Calculated properties

optB86b-vdW gives a neutral Se interstitial in ScSbSe2Te (space group P1) (40-atom cell, μ_i = μ_i(pure element)) (remark: doubtful: it includes the strain energy of another functional's geometry) a defect formation energy of 1.05 eV.

PBEsol gives a neutral Ru vacancy defect in YRuIn5 (space group P4/mmm) (28-atom cell, μ_i = μ_i(pure element)) a defect formation energy of 0.47 eV.

r2SCAN+rVV10 gives a neutral W-on-Mo antisite (site 1 of 2) in a sheet of W3Mo2S10 (30-atom cell, from the pure elements) a defect formation energy of 0.23 eV.

optB88-vdW predicts that a neutral Ti vacancy defect in HfTiAsP (space group P63mc) (32-atom cell, μ_i = μ_i(pure element)) (remark: doubtful: it includes the strain energy of another functional's geometry) has a defect formation energy of 2.95 eV.

MACE-MPA-0+D3(BJ) (machine-learned potential) predicts that a neutral H interstitial in Na4TiO4 (space group P-1) (36-atom cell, from the pure elements) has a defect formation energy of 0.57 eV.

PBEsol predicts that a neutral C vacancy defect in KNiAu3C6N6 (space group P312) (34-atom cell, μ_i = μ_i(pure element)) has a defect formation energy of 3.00 eV.

SevenNet-0 (machine-learned potential) predicts that a neutral Ge-on-Se antisite (next to 2 Ge and 1 Sn) in ordered Sn0.5Ge0.5Se (space group P21/c) (32-atom cell, μ_i = μ_i(pure element)) (remark: doubtful: it includes the strain energy of another functional's geometry) has a defect formation energy of 1.38 eV.

BLYP predicts that a neutral Se vacancy defect (site 2 of 2) in Ge5S2Se2Te (space group Cm) (30-atom cell, μ_i = μ_i(pure element)) (remark: doubtful: it includes the strain energy of another functional's geometry) has a defect formation energy of 1.43 eV.

r2SCAN+rVV10 predicts that a neutral Ni vacancy (site 1 of 4) in Zr2FeNi9 (space group P4/mmm) (48-atom cell, from the pure elements) (remark: doubtful: it includes the strain energy of another functional's geometry) has a defect formation energy of 2.08 eV.

SOGGA11 predicts that a neutral Mo vacancy (site 5 of 5) in Mo12PtSi3 (space group Pmmm) (32-atom cell, from the pure elements) (remark: doubtful: it includes the strain energy of another functional's geometry) has a defect formation energy of 2.14 eV.

r2SCAN gives a neutral In vacancy defect (next to 2 As and 2 S) in AgIn3As2S2 (space group P-4m2) (32-atom cell, μ_i = μ_i(pure element)) a defect formation energy of 3.98 eV.

PET-OMat-S (machine-learned potential) predicts that a neutral N vacancy defect (next to 1 Mo and 5 Ta) in Ta2MoAlN2 (space group P21/m) (24-atom cell, μ_i = μ_i(pure element)) has a defect formation energy of 2.36 eV.

r2SCAN predicts that a neutral Ni-on-Co antisite (next to 4 Ni and 8 Pt) in Co3Pt4Ni (space group I4/mmm) (32-atom cell, μ_i = μ_i(pure element)) has a defect formation energy of 0.05 eV.

PBEsol predicts that a neutral Sn-on-Si antisite (site 1 of 3) in Sn4Si3Ge5 (space group P3m1) (36-atom cell, μ_i = μ_i(pure element)) has a defect formation energy of 0.15 eV.

PBEsol gives a neutral Al-on-Yb antisite in YbAl2Ge2 (space group P-3m1) (30-atom cell, μ_i = μ_i(pure element)) a defect formation energy of 2.88 eV.

LDA gives a neutral Bi vacancy (site 1 of 3) in RhAu2Bi4 (space group C2/m) (28-atom cell, from the pure elements) (remark: doubtful: it includes the strain energy of another functional's geometry) a defect formation energy of 2.15 eV.